orthorhombic MgCdZnSe3 (Imm2, #44) was studied in PBEsol, where its orientationally averaged effective hole mass (harmonic average) equals 0.297 m_0, its shear modulus (VRH average) equals 18.10 GPa, its E_Hill equals 48.91 GPa, its Poisson's ratio (Voigt–Reuss–Hill average) equals 0.351 and its v_L (polycrystal) equals 4.070 km/s.

Co2PdPt2 (C2/m) was studied in PBEsol, where its mass density equals 15.39 g/cc, its avg. NN distance r_NN equals 2.565 Å, its lattice parameter a equals 8.797 Å, its lattice parameter b equals 2.676 Å, its c equals 6.520 Å and its β angle of the conventional unit cell equals 120.3 deg.

Within r²SCAN, hexagonal LaZnGe (P63/mmc, #194) is found to have a frequency of the lowest Γ-point optical mode (negative values denote imaginary frequencies) of 70.78 cm-1.

Within SevenNet-0 (machine-learned potential), orthorhombic TiCoPtAl (Pmma, #51) (-0.75% [010] uniaxial strain) is found to have an atomic volume of 14 Å3/atom.

Within HSE06, rhombohedral YNi4SnAl2 (R-3m, #166) is found to have a calculated bandgap energy of 0.0 eV.

tetragonal La2MnIr3As4 (P-4m2, #115) was studied in SevenNet-0 (machine-learned potential), where its ΔE_f equals -0.8 eV/atom.

MnFeCo2Ni4 (Pmm2) was studied in PET-OMat-S (machine-learned potential), where its shear modulus (VRH average) equals 86.19 GPa, its E_Hill equals 222.2 GPa, its Poisson's ratio (Voigt–Reuss–Hill average) equals 0.289, its v_L (polycrystal) equals 5.793 km/s, its S-wave velocity of the polycrystalline material equals 3.155 km/s and its Debye temperature from elastic wave velocities equals 469.6 K.

rhombohedral Ru2Co5 (R-3m, #166) was studied in SevenNet-0 (machine-learned potential) (remark: without LO-TO splitting), where its highest-frequency Γ mode without LO–TO splitting equals 284 cm-1.